Simulation summary

r2SCAN on HSE06 geometries gives the (Y<sub>Al</sub> + Vac<sub>Al</sub>) complex in alpha-Al<sub>2</sub>O<sub>3</sub> (No. 167) (charge 0, spin 1/2, about C1 symmetry, nucleus: Al with 6 O at 1.86 to 1.97 Å, part of the defect, 3.64 Å from the atom with the most spin) (remark: a lower, rearranged state exists) a quadrupole coupling eQVzz/h of ²⁷Al of 4.83 MHz and a net spin on the atom (in its Voronoi cell) of 0.000 electrons.
r2SCAN on HSE06 geometries gives the Os<sub>Al</sub> defect in wurtzite AlN (charge -2, spin 3/2, about C3v symmetry, nucleus: Al with 4 N at 1.87 to 1.90 Å, 5.22 Å from the atom with the most spin, mean of 6 alike) a quadrupole coupling eQVzz/h of ²⁷Al of 2.35 MHz and a net spin on the atom (in its Voronoi cell) of 0.004 electrons.